Simulation summary

The neutral O vacancy (site 3 of 3) in nickel metasilicate (NiSiO3) (C2/c) (40-atom supercell) was studied in r²SCAN, where its cell spin magnetic moment equals 16 Bohr magnetons and its maximum local spin moment equals 1.715 Bohr magnetons.
An ultrathin sheet of ordered InTe0.5Se0.5 (P-3m1) (number of layers: 1) was studied in DFT-LDA, where its cleavage energy Ecl equals 0.17 J/m².
Within SevenNet-0+D3(BJ) (machine-learned potential), Te substituting for Cl in KO2Cl (Cmcm) (1 in 8) is found to have a substitutional energy of -1.61 eV.
Within r²SCAN, the (101) surface of Y4Sc3 (I4/mmm) (13.6 Å film) is found to have a density of states N(E) averaged over approximately EF ± 0.2 eV of 1.671 states/eV per atom.
A (101)-oriented film of RhNb (thickness ~11 Å, Zr replacing the outermost Nb atoms) was studied in N12, where its density of states N(E) averaged over approximately EF ± 0.2 eV equals 0.873 states/eV per atom.
Within GGA-PBEsol, the (010) surface plane of Tl2Se5 (C2/m) (film 12.3 angstroms in thickness) is found to have an IP of 4.67 eV.
Ni on the Zn site in chalcopyrite zinc silicon phosphide (I-42d) (1 out of 8) was studied in AM05 (remark: doubtful: the moment doesn't fit the electron count, so bands are partly filled on this k-mesh), where its cell spin magnetic moment equals 1.333 Bohr magnetons and its maximum local spin moment equals 0.625 Bohr magnetons.
Within GGA-PBEsol, the (010) surface of Nb3WMo2 (Cm) (4.8 Å film) is found to have a density of states N(E) averaged over approximately EF ± 0.2 eV of 1.041 states/eV per atom.
Within GFN1-xTB (tight binding), MoTi5Se8 (P-1) (small pair separation) is found to have a density of states N(E) averaged over approximately EF ± 0.4 eV of 2.383 states/eV per atom.
Chevrel-phase Mo3Te4 was studied in r²SCAN+SOC (remark: doubtful: the k-points may have missed a band edge, or a crossing of bands), where its calculated highest occupied to lowest unoccupied eigenvalue gap equals 0.070 eV.
Within MACE-MPA-0 (machine-learned potential), Cu5Ag2 (R-3m) is found to have a V/N of 14.0 A^3/atom.
Within GAM, the (100) surface plane of Ag2PdF5 (C2/c) (film 10.0 angstroms in thickness) (remark: doubtful: it includes the strain energy of another functional's geometry) is found to have a surface energy per unit area of 0.17 J/m².